Simulation summary

AsInO4 in Cmcm, No. 63, Sn_In, on 1 of 8 sublattice sites | r2SCAN | substitutional energy 1.5 eV
Ag3AuSe2 in I4132, Mg substituting for Au, 1 in 4 | PET-OMAD-S+D3(BJ) (machine-learned potential) | substitutional energy -1.1 eV
Hg2SnSiAs4 in I-4, Li substituting for Hg (site 2 of 2), 1 in 8 | PBEsol | substitutional energy -0.6 eV
Bi2RhZr6 in P-62m, No. 189, Pb_Bi, on 1 of 6 sublattice sites | LDA (remark: doubtful: it includes the strain energy of another functional's geometry) | substitutional energy 0.5 eV
Ti5TaIr2 in P-4m2, Ni substituting for Ir, 1 in 8 | PBEsol | substitutional energy 1.5 eV
Ca3ScCoO6 in R-3c, Mg substituting for Co, 1 in 4 | PBEsol (remark: doubtful) | substitutional energy -1.9 eV
In2O8SnTe in Cmmm, No. 65, Al_Sn, on 1 of 4 sublattice sites | PBEsol | substitutional energy -1.0 eV
AgInNi2 in P-6m2, No. 187, Hg_Ag (site 2 of 3), on 1 of 9 sublattice sites | HSE06 | substitutional energy -0.6 eV
Al3In4Sb7 in Cm, No. 8, Sn_Sb (site 5 of 7), on 1 of 21 sublattice sites | PET-OMAD-S (machine-learned potential) | substitutional energy 0.7 eV
Al5Ba5Sn in P-6m2, No. 187, Bi_Sn, on 1 of 4 sublattice sites | HSE06 | substitutional energy -0.9 eV
GeSSc2 in R-3m, No. 166, Cl_S, on 1 of 7 sublattice sites | r2SCAN+rVV10 (remark: doubtful: it includes the strain energy of another functional's geometry) | substitutional energy 0.8 eV
Br5Cs2IZr in I4mm, No. 107, Rb_Cs, on 1 of 8 sublattice sites | r2SCAN | substitutional energy 0.3 eV
CrVO4-type InPO4 in Cmcm, Tl substituting for In, 1 in 6 | PET-OMat-S+D3(BJ) (machine-learned potential) | substitutional energy 2.5 eV
Pd5Si in Cmcm, No. 63, Pb_Si, on 1 of 6 sublattice sites | PBEsol | substitutional energy 2.5 eV
zinc-blende InP in F-43m, Be substituting for In, 1 in 16 | r2SCAN (remark: doubtful) | substitutional energy 0.9 eV
Cd5S4Te2Zn in P3m1, No. 156, Se_Te (site 2 of 2), on 1 of 8 sublattice sites | SevenNet-l3i5 (machine-learned potential) | substitutional energy -0.6 eV
ordered Cd0.5Hg0.5S0.5Se0.5 in P3m1, No. 156, Te_S (next to 4 Cd), on 1 of 9 sublattice sites | r2SCAN | substitutional energy 0.6 eV
BiIn2Sb in P-4m2, No. 115, Al_In, on 1 of 16 sublattice sites | PET-MAD-S 1.6 (machine-learned potential) | substitutional energy 0.1 eV
Pd5Sn7 in I4mm, No. 107, In_Sn (site 2 of 3), on 1 of 21 sublattice sites | r2SCAN | substitutional energy -0.4 eV
Ca2Cu3Ga2 in C2/m, No. 12, Sn_Ga, on 1 of 8 sublattice sites | PBEsol | substitutional energy 0.1 eV
rhombohedral BiFeO3 in R3c, Sr substituting for Bi, 1 in 8 | r2SCAN | substitutional energy -3.5 eV
Ca4In3Mg in R-3m, No. 166, Ga_In (14-fold site), on 1 of 12 sublattice sites | vdW-DF-cx (remark: doubtful: it includes the strain energy of another functional's geometry) | substitutional energy 0.2 eV
Ag3PS4 in Pmn21, Cr substituting for P, 1 in 4 | MACE-MPA-0 (machine-learned potential) | substitutional energy -0.3 eV
HfO3Sr in Pnma, No. 62, Mn_Hf, on 1 of 8 sublattice sites | r2SCAN+rVV10 | substitutional energy 5.5 eV
cubic O3SrTi in Pm-3m, No. 221, Lu_Ti, on 1 of 8 sublattice sites | r2SCAN | substitutional energy 2.9 eV
Ca3O6W in R-3, No. 148, vanadium-for-W substitution (site 1 of 2), on 1 of 4 sublattice sites | SCAN+rVV10 (remark: doubtful: it includes the strain energy of another functional's geometry) | substitutional energy 2.2 eV
L12 AuCu3 in Pm-3m, No. 221, Y_Au, on 1 of 8 sublattice sites | r2SCAN (remark: doubtful) | substitutional energy 0.4 eV
AlGa2P3 in Pm, No. 6, Sn_Al (site 1 of 2), on 1 of 4 sublattice sites | SCAN+rVV10 (remark: doubtful: it includes the strain energy of another functional's geometry) | substitutional energy 2.6 eV
ordered Cs0.5Rb0.5MgBi in P4mm, No. 99, In_Mg, on 1 of 8 sublattice sites | PBEsol | substitutional energy 0.8 eV
HfZr2PtSe8 in P2/m, Te substituting for Se (next to 2 Pt and 1 Zr), 1 in 16 | HSE06+D3(BJ) (remark: doubtful: it includes the strain energy of another functional's geometry) | substitutional energy 0.4 eV
Au2GaSn2 in Cmc2_1, No. 36, Cd_Ga, on 1 of 6 sublattice sites | r2SCAN+D3(BJ) | substitutional energy 0.4 eV
L12 Ni3Ge in Pm-3m, Cu substituting for Ge, 1 in 8 | PBEsol | substitutional energy 1.8 eV